Calculated properties

vdW-DF run on Ni6Zn2N (No. 123) (remark: doubtful: it includes the strain energy of another functional's geometry) finished: E_form = -0.14 eV atom⁻¹
MACE-MPA-0 (machine-learned potential) run on YLu3S8 (P1) finished: E_form = -1.69 eV atom⁻¹
rVV10 run on ZrSn2Te6 (No. 148) (remark: doubtful: it relaxed to a cell whose proportions differ from the given one's by over 8%) finished: E_form = -0.30 eV atom⁻¹
HSE06 run on PbTiSe3 (P-1) finished: E_form = -0.90 eV atom⁻¹
HSE06 run on Ag3O (No. 162) finished: E_form = 0.01 eV atom⁻¹
r2SCAN run on LaPdZn2Si (No. 44) finished: E_form = -0.65 eV atom⁻¹
r2SCAN run on YMnF6 (No. 225) finished: E_form = -3.56 eV atom⁻¹
r2SCAN run on In4BP4Bi (No. 44) finished: E_form = -0.01 eV atom⁻¹
r2SCAN run on CdSnAs2 (P-4m2) finished: E_form = -0.18 eV atom⁻¹; vs experiment: CdSnAs2 (I-42d): formation enthalpy = -60.7 kJ/mol, or -0.157 eV/atom
LAK run on LaPtZn (P-6m2) (remark: doubtful: it includes the strain energy of another functional's geometry) finished: E_form = -0.98 eV atom⁻¹
r²SCAN+D3(BJ)-ATM run on In3AlGaSb5 (No. 8) (remark: doubtful: it includes the strain energy of another functional's geometry) finished: E_form = -0.21 eV atom⁻¹
MACE-MPA-0 (machine-learned potential) run on Nb2MoRu4Cu (No. 123) (remark: doubtful: it relaxed to a cell whose proportions differ from the given one's by over 8%) finished: E_form = -0.09 eV atom⁻¹